Li2Ga2SiGe (P-4m2), neutral Ge-on-Ga antisite, 24-atom cell by optB88-vdW => D(E) averaged from about 0.4 eV below to about 0.4 eV above EF 0.181 states/eV per atom
SnS2, sheet by RPBE+D3 => EA 5.10 eV
orthorhombic NiGe (Pnma), (100)-oriented surface, t_film = 10.8 Å by PBE => surface energy σ 1.69 J/m²
CdPbSSe (R3m), (11-20) surface, 4.1 Å film by HSE06@PBE => calculated smallest direct gap 2.954 eV
TiO2 (Fd-3m), Ga substituting for Ti, 1 in 8 by PBEsol => total magnetic moment per cell 0.949 μ_B, largest on-site spin moment 0.063 μ_B
Bi2NbVO8 (I-4m2), (100)-oriented surface, t_film = 7.4 Å by LDA+U => ionisation energy 7.52 eV
WMoN (I-4m2), (100)-oriented surface, t_film = 4.2 Å by PBEsol => D(E) averaged from about 0.2 eV below to about 0.2 eV above EF 0.862 states/eV per atom
Ti5AlI2 (I4/mmm), sheet, number of layers: 1 by PBE+D3(BJ) => D(E) averaged from about 0.2 eV below to about 0.2 eV above EF 1.019 states/eV per atom
TaW3Si8 (Fmmm), neutral tungsten vacancy (site 1 of 2), 24-atom host supercell, chemical potentials taken from the elemental phases by r2SCAN (remark: doubtful: it includes the strain energy of another functional's geometry) => ΔEf 4.58 eV
VSe2, aluminum substituting for vanadium in a sheet, in-plane εxx = εyy = +1.6%, 1/12 substitution by PBEsol (remark: not the ground state) => unit-cell parameter a 3.313 angstrom, out-of-plane distance between the outermost atoms 3.180 angstrom, average of the 6 shortest interatomic distances from the doping site 2.487 angstrom, ΔA_atom/A_atom 0.000 %
ThFe2CSi (Cmcm), (100) surface, 3.9 Å film by PBEsol => surface energy σ 2.34 J/m²
LuInGaAlO6 (Cm) by PBE (remark: doubtful: the cell and its end members may not have kept one structure) => enthalpy of mixing ΔH_mix from the Cm end members In2GaAlO6 and Lu2GaAlO6 -5.029 meV per atom
Lu2GeSiO7 (Cm) by WC (remark: doubtful) => hole conductivity effective mass (directional harmonic mean) 3.208 m_0
ordered In0.5Al0.5N (I-42d), (110)-oriented surface, t_film = 10.1 Å by PBE => surface energy σ 1.71 J/m²
SnSi2Ge3 (I-4m2) by PET-OMat-S (machine-learned potential) => volume 24.4 A^3/atom
beta′-MoO3 by PBEsol => formation enthalpy -1.98 eV atom⁻¹ [expt.: MoO3 (molybdite, Pnma): formation enthalpy = -745.2 kJ/mol (298.15 K)]